DFT results

Y2ZrIr3 (space group P63/mmc) by PET-OMat-S (machine-learned potential) → bulk modulus B0 153 GPa
Au3SnSb2 (space group Fmmm) by DFT (PBEsol) → bulk modulus B0 92 GPa
Zr3S2Te4 (space group P3m1) by rVV10 → bulk modulus B0 31 GPa
Rb2TiCl4Br2 (space group I4/mmm) by DFT (PBEsol) → bulk modulus B0 13 GPa
Ta4V4FeCo3 (space group P422) by MACE-MPA-0 (machine-learned potential) → bulk modulus B0 185 GPa
Ti6TeSe (space group Pm-3) by PET-OMat-S (machine-learned potential) → bulk modulus B0 101 GPa
Al4P2BiAs (space group I-4) by DFT (r2SCAN) → bulk modulus B0 73 GPa
Rh4Co6NiRu (space group P-1) by DFT (r2SCAN) (remark: doubtful) → bulk modulus B0 222 GPa
Ca2ZnNBi (space group P4/mmm) by DFT (PBEsol) → bulk modulus B0 67 GPa
NbRhP (space group Pnma) by DFT (PBEsol) → bulk modulus B0 257 GPa
Al2InAs3 (space group Cmc21) by PET-OMat-S (machine-learned potential) → bulk modulus B0 60 GPa
YTaN2O (space group Pmc21) by SevenNet-l3i5 (machine-learned potential) → bulk modulus B0 156 GPa
Au8CdInSb6 (space group Immm) by PET-OMat-S (machine-learned potential) → bulk modulus B0 70 GPa
Fe2PdPt5 (space group I4/mmm) by DFT-LDA (remark: not the ground state) → bulk modulus B0 266 GPa
Hf4NiGe4 (space group C2/m) by PET-OMat-S (machine-learned potential) → bulk modulus B0 134 GPa
Ru2CoAg (space group P3m1) by MACE-MPA-0 (machine-learned potential) → bulk modulus B0 187 GPa
BaSrGe4Sb4 (space group P2/m) by DFT (r2SCAN) → bulk modulus B0 39 GPa
HfZr2NbN4 (space group R3m) by MACE-MPA-0 (machine-learned potential) → bulk modulus B0 270 GPa
Lu2SnGeO7 (space group Imma) by MACE-MPA-0 (machine-learned potential) → bulk modulus B0 204 GPa
La2PdCuGe2 (space group P-6m2) by DFT (PBEsol) → bulk modulus B0 88 GPa
Ru2TaVO8 (space group Imm2) by DFT (PBEsol) → bulk modulus B0 268 GPa
Mg4As3P5 (space group P1) by MACE-MPA-0 (machine-learned potential) → bulk modulus B0 55 GPa
TaNbPd6 (space group P-6m2) by PET-OMat-S (machine-learned potential) → bulk modulus B0 202 GPa
CoPt2Ni3 (space group Cm) by EAM (force field) → bulk modulus B0 200 GPa
Sr2Zn2In5Ga (space group Amm2) by DFT (r2SCAN) → bulk modulus B0 49 GPa
LaPdSi (space group P213) by hybrid DFT (HSE06) → bulk modulus B0 95 GPa
CoCu3 (space group P-6m2) by MACE-MPA-0 (machine-learned potential) → bulk modulus B0 144 GPa
MgRuCoGe (space group F-43m) by DFT (PBEsol) → bulk modulus B0 182 GPa
Cd3Hg3SeTe5 (space group Cm) by Stillinger-Weber (force field) → bulk modulus B0 44 GPa
Hf2CrN3 (space group I4/mmm) by PET-OMat-S (machine-learned potential) → bulk modulus B0 238 GPa
Ca2ZnO3 (space group Immm) by rigid-ion Morse (force field) → bulk modulus B0 128 GPa
LaTaGe (space group P4/nmm) by MACE-MPA-0 (machine-learned potential) → bulk modulus B0 82 GPa